Relaxed structures from a DFT study of one added water molecule (whole or as two hydroxyls) in amorphous Ga-Zn oxide (Ga:Zn = 2:1)

They can include metastable forms and reference structures, such as a clean host or a free molecule. Learned potentials proposed many of the starting structures, and made any amorphous part.

A periodic cell (Ga48H2O97Zn24), relaxed in r2SCAN:
171
Lattice="12.7984 0 0 0 12.7984 0 0 0 12.7984" pbc="T T T"
Ga 6.557 0.45 0.038
O 7.725 9.314 0.028
O 0.48 0.405 0.111
Ga 8.292 3.23 0.134
Ga 12.633 4.738 0.16
O 10.387 1.494 0.441
O 6.658 4.237 0.479
Zn 9.471 8.582 0.633
O 5.369 11.085 0.747
Ga 9.708 12.582 0.773
O 9.089 6.643 0.879
Zn 12.645 7.884 0.893
Ga 3.479 1.432 0.987
O 5.351 1.455 1.134
O 9.752 4.087 1.057
Ga 4.599 7.521 1.059
O 12.419 3.103 1.223
Zn 3.071 4.616 1.229
O 7.861 12.581 1.187
Zn 7.266 5.987 1.263
Ga 6.631 9.902 1.429
O 12.126 6.007 1.54
O 2.488 2.816 1.687
Ga 10.708 2.716 1.821
Ga 6.031 3.053 1.829
O 11.025 8.86 1.758
O 2.81 12.752 1.813
Zn 0.917 12.538 1.981
O 7.78 2.557 2.073
O 3.89 6.174 2.061
O 10.733 12.044 2.147
Zn 10.284 5.656 2.173
O 5.693 8.492 2.224
Zn 4.1 11.483 2.23
O 1.153 7.811 2.321
O 0.546 10.684 2.496
Ga 11.508 10.496 2.573
Ga 0.967 2.783 2.696
O 7.628 10.498 2.858
Ga 7.2 12.288 2.924
O 4.793 3.773 2.958
O 3.473 9.801 2.977
O 0.257 1.163 3.068
O 6.726 5.806 3.06
Ga 1.689 9.367 3.118
Ga 0.453 6.283 3.178
O 0.497 4.396 3.445
O 5.426 12.306 3.434
O 10.322 2.295 3.529
Ga 4.945 5.714 3.58
Zn 10.453 8.168 3.644
Ga 8.482 2.334 3.763
O 8.598 7.996 3.892
Ga 4.818 8.95 3.918
O 9.607 5.333 3.961
O 8.145 0.515 4.051
O 11.811 6.947 4.208
Zn 11.59 1.009 4.259
Ga 8.005 6.271 4.287
O 11.007 9.919 4.256
Ga 4.033 3.225 4.605
O 4.596 7.301 4.644
Zn 7.723 9.513 4.614
O 2.223 2.941 4.696
O 1.565 6.232 4.753
Ga 4.561 0.004 4.965
O 7.694 3.367 4.991
O 1.725 9.231 4.958
O 2.748 12.492 4.962
O 5.844 9.878 5.1
O 5.067 1.818 5.159
Ga 10.937 5.688 5.225
Ga 1.129 4.456 5.308
O 4.437 4.903 5.252
Zn 1.812 1.221 5.715
O 10.588 12.367 5.677
Zn 8.596 12.478 5.687
O 12.715 1.437 5.837
Zn 2.018 10.951 5.821
O 12.087 4.474 5.926
O 7.248 6.368 5.893
Ga 1.474 7.693 5.867
Ga 11.214 10.592 5.903
Ga 6.678 2.447 6.133
Ga 4.312 6.451 6.317
O 7.992 10.699 6.334
O 0.107 10.918 6.487
O 10.151 6.645 6.642
O 5.056 12.31 6.663
O 7.663 0.991 6.794
Ga 6.022 10.743 6.82
Ga 11.594 0.536 6.931
O 1.823 4.576 7.081
O 2.82 7.238 7.075
O 0.165 7.553 7.184
Ga 8.393 6.367 7.256
O 10.407 9.627 7.262
O 2.758 1.673 7.431
O 10.434 1.885 7.384
Zn 11.493 3.463 7.393
O 5.695 2.99 7.548
Ga 11.222 7.953 7.51
Zn 4.649 1.286 7.667
O 5.045 9.326 7.746
O 2.382 10.787 7.79
O 5.344 6.362 7.854
Ga 8.88 1.246 8.112
Zn 1.472 6.233 8.129
Ga 2.064 3.162 8.184
Ga 8.645 10.736 8.161
O 7.944 7.876 8.316
Ga 0.601 11.032 8.275
O 8.076 4.956 8.352
O 12.45 12.661 8.384
Zn 6.067 4.642 8.471
Ga 6.065 7.934 8.485
O 6.808 11.267 8.518
O 9.508 12.346 8.614
O 0.241 2.839 8.733
Ga 3.613 9.937 8.809
O 10.786 4.315 9.069
O 10.921 7.602 9.289
O 8.382 2.302 9.463
O 5.206 1.016 9.596
Ga 0.175 1.161 9.56
Ga 9.034 4.018 9.586
Ga 9.253 8.183 9.737
O 0.755 5.63 9.819
O 8.822 9.943 9.835
O 0.133 10.257 9.809
Ga 5.761 12.041 9.81
O 2.773 3.388 9.882
O 2.696 8.699 9.939
Ga 12.341 4.205 10.003
O 1.748 0.514 10.139
O 4.335 10.954 10.187
Zn 6.601 2.297 10.302
O 6.118 4.164 10.343
O 5.683 8.159 10.271
Zn 10.357 12.464 10.327
Zn 3.465 1.635 10.378
Zn 12.342 7.049 10.535
O 11.557 1.071 10.706
O 3.891 5.944 10.865
Ga 3.971 7.73 10.887
Ga 1.309 9.554 10.986
O 8.673 7.102 11.072
Ga 2.616 4.646 11.242
O 8.893 4.281 11.416
O 6.706 12.094 11.381
Zn 8.089 10.777 11.452
O 12.686 3.337 11.564
Zn 6.981 7.83 11.65
O 11.453 5.716 11.729
Ga 5.402 4.893 11.833
H 11.543 9.006 11.784
O 10.56 9.197 11.805
H 10.45 10.194 11.82
Ga 1.849 12.6 11.846
O 0.227 8.322 11.853
O 7.443 1.86 12.046
Ga 9.647 5.826 12.043
O 9.781 11.658 11.97
O 3.448 0.742 12.086
Zn 4.12 10.54 12.138
O 2.141 10.804 12.056
Ga 12.105 1.725 12.386
O 3.974 3.874 12.431
O 3.874 8.552 12.545
O 1.607 5.201 12.707
O 5.898 6.62 12.749

A periodic cell (Ga48H2O97Zn24), relaxed in HSE06:
171
Lattice="12.7984 0 0 0 12.7984 0 0 0 12.7984" pbc="T T T"
Ga 6.584 0.482 0.04
O 7.717 9.314 0.036
O 0.484 0.414 0.111
Ga 8.289 3.253 0.124
Ga 12.626 4.741 0.149
O 10.4 1.476 0.439
O 6.659 4.239 0.48
Zn 9.476 8.579 0.616
O 5.348 11.048 0.763
Ga 9.707 12.574 0.766
O 9.088 6.638 0.865
Zn 12.649 7.882 0.897
Ga 3.482 1.423 0.991
O 5.354 1.463 1.117
O 9.748 4.07 1.052
Ga 4.602 7.51 1.06
O 12.409 3.106 1.217
Zn 3.069 4.615 1.226
O 7.862 12.58 1.189
Zn 7.265 5.986 1.264
Ga 6.62 9.89 1.435
O 12.133 5.999 1.535
O 2.504 2.811 1.694
Ga 10.701 2.702 1.806
Ga 6.033 3.054 1.825
O 11.022 8.852 1.757
O 2.817 12.748 1.817
Zn 0.922 12.539 1.984
O 7.775 2.552 2.068
O 3.899 6.167 2.062
O 10.732 12.012 2.117
Zn 10.288 5.646 2.153
O 5.682 8.485 2.227
Zn 4.101 11.476 2.246
O 1.153 7.809 2.33
O 0.556 10.675 2.479
Ga 11.521 10.485 2.558
Ga 0.961 2.789 2.66
O 7.606 10.492 2.863
Ga 7.196 12.28 2.922
O 4.81 3.772 2.964
O 3.469 9.798 3.005
O 0.267 1.176 3.063
O 6.73 5.825 3.062
Ga 1.686 9.364 3.125
Ga 0.451 6.281 3.178
O 0.536 4.397 3.427
O 5.428 12.317 3.436
O 10.317 2.284 3.512
Ga 4.953 5.715 3.58
Zn 10.463 8.186 3.661
Ga 8.48 2.312 3.751
O 9.608 5.337 3.944
O 8.611 8.001 3.931
Ga 4.817 8.943 3.922
O 8.147 0.498 4.046
O 11.8 6.925 4.194
O 11.057 9.923 4.247
Zn 11.619 1.068 4.278
Ga 8.015 6.274 4.285
Ga 4.041 3.232 4.605
O 4.601 7.298 4.644
Zn 7.71 9.512 4.628
O 2.238 2.95 4.72
O 1.554 6.23 4.754
Ga 4.563 0.016 4.963
O 7.706 3.342 4.982
O 1.706 9.231 4.963
O 2.758 12.495 4.977
O 5.836 9.87 5.112
O 5.069 1.826 5.159
O 4.438 4.908 5.245
Ga 10.934 5.668 5.211
Ga 1.135 4.454 5.301
Zn 1.83 1.234 5.725
O 10.588 12.343 5.701
Zn 8.609 12.476 5.69
Zn 2.022 10.95 5.831
O 12.725 1.414 5.856
O 12.083 4.444 5.893
O 7.264 6.337 5.889
Ga 1.48 7.689 5.865
Ga 11.237 10.578 5.902
Ga 6.687 2.44 6.125
Ga 4.312 6.448 6.312
O 7.97 10.708 6.373
O 0.116 10.95 6.497
O 10.159 6.606 6.642
O 5.064 12.322 6.653
O 7.683 0.999 6.789
Ga 6.005 10.75 6.826
Ga 11.601 0.507 6.935
O 1.807 4.571 7.084
O 2.823 7.231 7.064
O 0.169 7.533 7.17
O 10.441 9.583 7.219
Ga 8.4 6.359 7.251
O 10.451 1.868 7.381
Zn 11.503 3.452 7.387
O 2.765 1.685 7.451
O 5.716 2.986 7.542
Ga 11.228 7.928 7.493
Zn 4.657 1.295 7.669
O 5.348 6.365 7.841
O 5.05 9.336 7.764
O 2.387 10.787 7.804
Ga 8.891 1.262 8.106
Zn 1.458 6.228 8.117
Ga 2.062 3.17 8.19
Ga 8.57 10.794 8.199
O 7.934 7.865 8.305
Ga 0.608 11.035 8.281
O 8.084 4.968 8.365
O 12.44 12.652 8.402
Zn 6.079 4.644 8.465
Ga 6.061 7.93 8.482
O 6.762 11.305 8.537
O 9.483 12.362 8.635
O 0.245 2.835 8.738
Ga 3.615 9.941 8.825
O 10.794 4.301 9.065
O 10.908 7.606 9.274
O 8.388 2.316 9.451
O 5.193 1.03 9.609
Ga 0.174 1.16 9.558
Ga 9.045 4.024 9.584
Ga 9.243 8.194 9.703
O 0.731 5.638 9.81
O 8.783 9.943 9.827
O 0.144 10.246 9.802
Ga 5.732 12.062 9.845
O 2.756 3.394 9.891
Ga 12.347 4.202 9.996
O 2.703 8.705 9.951
O 1.738 0.51 10.144
O 4.328 10.953 10.204
Zn 6.609 2.31 10.291
O 6.11 4.171 10.343
O 5.678 8.149 10.265
Zn 10.363 12.473 10.332
Zn 3.445 1.636 10.379
Zn 12.323 7.055 10.531
O 11.567 1.071 10.709
O 3.889 5.945 10.866
Ga 3.971 7.726 10.887
Ga 1.305 9.551 10.988
O 8.682 7.136 11.066
Ga 2.629 4.644 11.251
O 8.888 4.306 11.408
O 6.689 12.107 11.403
Zn 8.074 10.781 11.466
O 12.66 3.342 11.564
Zn 6.979 7.834 11.645
O 11.444 5.727 11.734
Ga 5.405 4.9 11.831
H 11.544 9.029 11.785
O 10.567 9.224 11.808
H 10.447 10.214 11.822
Ga 1.843 12.6 11.848
O 0.215 8.33 11.852
O 7.461 1.877 12.039
Ga 9.642 5.849 12.022
O 9.767 11.66 11.961
O 3.423 0.756 12.09
O 2.126 10.806 12.054
Zn 4.1 10.52 12.153
Ga 12.107 1.724 12.383
O 3.984 3.889 12.433
O 3.869 8.53 12.548
O 1.603 5.18 12.7
O 5.901 6.618 12.746

A periodic cell (Ga48H2O97Zn24), relaxed in r2SCAN:
171
Lattice="12.7984 0 0 0 12.7984 0 0 0 12.7984" pbc="T T T"
O 1.58 5.174 0.007
O 7.629 9.263 0.14
O 0.421 0.558 0.24
Ga 12.596 4.75 0.17
O 10.305 1.508 0.422
O 6.636 4.136 0.444
O 5.117 11.047 0.73
Ga 9.556 12.642 0.764
O 9.032 6.606 0.924
Zn 12.51 7.869 0.855
Ga 3.393 1.456 0.982
O 9.585 4.081 1.012
Ga 4.569 7.453 0.996
O 5.278 1.437 1.071
Zn 7.251 5.844 1.231
O 7.743 12.621 1.206
O 12.265 3.145 1.266
Zn 3.027 4.553 1.334
Zn 8.985 8.541 1.409
Ga 6.422 9.952 1.381
O 12.091 5.989 1.594
O 10.902 8.909 1.651
Ga 10.533 2.743 1.794
O 2.356 2.775 1.758
Ga 5.999 2.983 1.816
O 2.736 0.024 1.92
Zn 10.26 5.608 2.145
O 3.876 6.149 2.068
Zn 0.868 12.634 2.099
O 7.693 2.482 2.189
O 5.562 8.507 2.197
O 10.602 12.076 2.199
O 1.061 7.836 2.293
Zn 4.009 11.53 2.278
Ga 11.453 10.482 2.467
O 0.476 10.732 2.453
Ga 0.756 2.763 2.648
O 7.559 10.461 2.779
O 4.778 3.751 2.945
Ga 7.201 12.274 2.946
O 6.765 5.774 3.054
Ga 1.592 9.375 3.109
Ga 0.505 6.246 3.169
O 3.371 9.897 3.159
O 0.044 1.165 3.279
O 5.433 12.342 3.407
O 10.23 2.264 3.502
O 0.591 4.371 3.494
O 8.68 8.042 3.48
Ga 4.973 5.72 3.551
Zn 10.972 0.477 3.734
Zn 10.61 8.118 3.675
Ga 8.401 2.309 3.848
Ga 4.786 8.972 3.908
O 9.677 5.367 3.978
O 8.232 0.42 4.09
Ga 8.087 6.334 4.17
O 10.966 9.932 4.164
O 11.92 6.931 4.285
Zn 7.702 9.409 4.523
O 4.657 7.308 4.595
Ga 4.167 3.244 4.659
O 1.685 6.221 4.698
H 0.141 1.364 4.843
O 2.384 2.985 4.912
O 1.456 9.245 4.948
Ga 4.684 0.03 4.987
O 2.87 12.548 4.995
O 5.894 9.89 5.051
O 5.204 1.838 5.237
O 7.78 3.357 5.156
O 4.624 4.921 5.263
Ga 11.035 5.641 5.264
Ga 1.277 4.489 5.397
O 10.644 12.338 5.525
Zn 2.094 10.943 5.673
O 0.224 1.439 5.843
O 7.461 6.825 5.757
Ga 1.504 7.652 5.832
Ga 11.335 10.535 5.811
Zn 8.622 12.389 5.767
Zn 2.163 1.276 5.936
O 12.2 4.424 5.93
Ga 6.807 2.387 6.301
Ga 4.392 6.484 6.276
O 0.15 11.25 6.322
O 8.03 10.636 6.449
Ga 11.822 0.38 6.747
O 10.26 6.608 6.661
O 5.205 12.316 6.662
Ga 6.062 10.684 6.837
O 7.856 0.956 6.891
O 2.955 7.378 6.935
O 10.659 9.537 7.15
O 1.974 4.731 7.188
Ga 8.47 6.443 7.191
O 0.301 7.431 7.211
O 10.689 1.738 7.348
Zn 11.589 3.413 7.395
Ga 11.393 7.903 7.541
O 2.501 10.768 7.616
O 2.886 1.729 7.663
O 5.845 2.876 7.748
O 5.116 9.267 7.69
Zn 4.75 1.193 7.766
O 5.464 6.337 7.779
Ga 0.727 11.03 8.135
Ga 9.143 1.213 8.181
Ga 2.153 3.298 8.266
O 8.11 5.017 8.264
O 7.995 7.9 8.302
Ga 8.544 10.828 8.32
Zn 1.798 6.605 8.398
O 12.543 12.623 8.357
Zn 6.108 4.655 8.512
Ga 6.117 7.914 8.485
O 6.745 11.221 8.612
O 0.314 2.871 8.731
Ga 3.532 9.7 8.69
O 9.595 12.293 8.72
O 10.855 4.325 9.026
O 10.952 7.579 9.297
O 0.458 9.73 9.309
O 8.471 2.365 9.382
Ga 0.117 1.183 9.529
Ga 9.091 4.086 9.505
O 2.858 8.193 9.522
O 5.165 0.884 9.696
Ga 9.276 8.169 9.672
O 0.846 5.649 9.902
O 8.92 9.935 9.908
Ga 5.629 11.876 9.917
O 2.766 3.359 10.002
Ga 12.412 4.242 9.981
Zn 6.629 2.233 10.121
O 4.213 10.732 10.136
O 1.639 0.496 10.198
O 5.765 8.04 10.274
Zn 3.381 1.546 10.383
O 6.139 4.104 10.357
Zn 10.597 12.171 10.409
O 11.458 1.139 10.632
Zn 12.389 7.078 10.56
Ga 4.005 7.635 10.803
O 3.918 5.839 10.942
O 8.757 7.231 11.125
Ga 0.61 9.898 11.099
O 8.887 4.388 11.332
Ga 2.575 4.619 11.339
O 12.066 11.176 11.336
O 6.616 11.946 11.461
O 12.636 3.365 11.58
Zn 8.11 10.689 11.556
Zn 7.008 7.792 11.703
Ga 5.349 4.799 11.834
O 11.45 5.75 11.774
O 7.44 1.799 11.944
O 0.12 8.335 11.883
Ga 1.688 12.618 11.917
O 1.954 10.809 12.014
O 3.331 0.69 12.124
Ga 9.655 5.914 12.054
Zn 3.879 10.431 12.098
H 11.502 10.998 12.102
O 9.661 11.651 12.085
Ga 11.999 1.737 12.314
O 3.936 3.805 12.537
O 3.845 8.457 12.461
Ga 8.248 3.245 12.713
Ga 6.481 0.451 12.778
O 5.906 6.548 12.766

A periodic cell (Ga48H2O97Zn24), relaxed in HSE06:
171
Lattice="12.7984 0 0 0 12.7984 0 0 0 12.7984" pbc="T T T"
O 1.572 5.157 -0.001
O 7.614 9.256 0.146
O 0.431 0.566 0.239
Ga 12.588 4.75 0.165
O 10.327 1.481 0.423
O 6.635 4.137 0.442
O 5.084 10.998 0.745
Ga 9.562 12.632 0.777
O 9.03 6.594 0.906
Zn 12.52 7.865 0.857
Ga 3.398 1.451 0.997
O 9.573 4.057 0.995
Ga 4.567 7.442 0.994
O 5.284 1.453 1.063
Zn 7.246 5.843 1.228
O 7.75 12.637 1.22
O 12.249 3.152 1.267
Zn 3.02 4.548 1.328
Zn 8.997 8.531 1.385
Ga 6.405 9.935 1.383
O 12.092 5.985 1.59
O 10.906 8.915 1.637
Ga 10.516 2.723 1.779
O 2.356 2.769 1.76
Ga 6.005 2.99 1.821
O 2.747 0.023 1.929
Zn 10.259 5.589 2.119
O 3.882 6.139 2.064
Zn 0.879 12.634 2.096
O 7.679 2.481 2.215
O 5.549 8.493 2.2
O 10.606 12.064 2.203
O 1.059 7.834 2.307
Zn 4.01 11.523 2.294
O 0.488 10.727 2.447
Ga 11.469 10.479 2.451
Ga 0.747 2.768 2.633
O 7.535 10.458 2.772
O 4.784 3.751 2.949
Ga 7.198 12.269 2.95
O 6.766 5.775 3.052
Ga 1.59 9.372 3.119
Ga 0.497 6.245 3.171
O 3.368 9.888 3.177
O 0.052 1.17 3.272
O 5.436 12.346 3.413
O 10.221 2.243 3.483
O 0.615 4.374 3.481
Ga 4.976 5.719 3.546
O 8.69 8.029 3.455
Zn 10.985 0.471 3.732
Zn 10.615 8.134 3.675
Ga 8.401 2.289 3.857
Ga 4.779 8.965 3.911
O 9.682 5.359 3.959
O 8.224 0.403 4.103
O 11.009 9.935 4.149
Ga 8.101 6.322 4.153
O 11.902 6.916 4.272
Zn 7.665 9.358 4.482
O 4.661 7.301 4.59
Ga 4.177 3.251 4.661
O 1.669 6.222 4.702
H 0.15 1.355 4.832
O 2.4 3.001 4.924
Ga 4.691 0.043 4.987
O 1.462 9.245 4.956
O 2.885 12.552 5.01
O 5.897 9.87 5.059
O 5.21 1.847 5.243
O 7.799 3.336 5.169
Ga 11.032 5.624 5.249
O 4.632 4.925 5.257
Ga 1.279 4.491 5.392
O 10.662 12.325 5.53
O 7.501 6.851 5.734
Zn 2.106 10.945 5.69
O 0.231 1.423 5.827
Ga 1.513 7.65 5.835
Ga 11.367 10.525 5.8
Zn 8.639 12.383 5.78
Zn 2.169 1.289 5.93
O 12.199 4.407 5.906
Ga 6.819 2.377 6.308
Ga 4.402 6.482 6.268
O 0.164 11.253 6.333
O 8.012 10.668 6.518
Ga 11.838 0.372 6.742
O 10.27 6.571 6.662
O 5.217 12.326 6.652
Ga 6.062 10.697 6.847
O 7.882 0.963 6.898
O 2.965 7.364 6.923
O 10.695 9.492 7.095
O 1.962 4.724 7.19
Ga 8.476 6.449 7.181
O 0.313 7.42 7.208
O 10.707 1.729 7.346
Zn 11.599 3.411 7.39
Ga 11.402 7.874 7.525
O 2.51 10.771 7.631
O 2.889 1.741 7.661
O 5.13 9.284 7.708
Zn 4.749 1.194 7.774
O 5.862 2.868 7.754
O 5.485 6.343 7.758
Ga 0.74 11.035 8.143
Ga 9.162 1.23 8.185
O 8.12 5.019 8.246
Ga 2.149 3.298 8.267
O 7.994 7.886 8.302
Zn 1.798 6.59 8.385
Ga 8.475 10.901 8.372
O 12.558 12.627 8.352
Zn 6.124 4.657 8.504
Ga 6.12 7.915 8.48
O 6.69 11.273 8.647
O 0.316 2.867 8.737
Ga 3.542 9.708 8.704
O 9.576 12.319 8.76
O 10.866 4.323 9.021
O 10.948 7.602 9.287
O 0.479 9.756 9.33
O 8.485 2.385 9.375
Ga 0.121 1.18 9.526
Ga 9.102 4.102 9.488
O 2.878 8.19 9.507
O 5.148 0.904 9.711
Ga 9.276 8.199 9.652
O 0.832 5.651 9.898
O 8.866 9.947 9.907
O 2.749 3.371 10.004
Ga 12.419 4.238 9.978
Ga 5.59 11.902 9.963
Zn 6.633 2.248 10.1
O 1.637 0.505 10.207
O 4.198 10.733 10.161
O 5.763 8.03 10.266
Zn 3.371 1.565 10.398
O 6.141 4.117 10.356
Zn 10.586 12.185 10.443
O 11.478 1.129 10.639
Zn 12.383 7.084 10.557
Ga 4.006 7.629 10.795
O 3.917 5.838 10.934
O 8.771 7.273 11.12
Ga 0.588 9.907 11.119
O 8.884 4.428 11.307
Ga 2.58 4.624 11.341
O 12.007 11.128 11.367
O 6.59 11.969 11.497
O 12.607 3.37 11.581
Zn 8.079 10.697 11.575
Zn 7.008 7.788 11.692
Ga 5.347 4.807 11.828
O 11.446 5.762 11.778
O 7.46 1.822 11.933
O 0.129 8.331 11.884
Ga 1.696 12.63 11.922
Ga 9.657 5.946 12.029
O 1.929 10.823 12.023
O 3.321 0.712 12.135
Zn 3.845 10.402 12.116
H 11.397 10.902 12.078
O 9.636 11.638 12.104
Ga 12.006 1.734 12.316
O 3.938 3.821 12.53
O 3.832 8.428 12.458
Ga 8.242 3.286 12.672
Ga 6.512 0.494 12.788
O 5.905 6.546 12.759
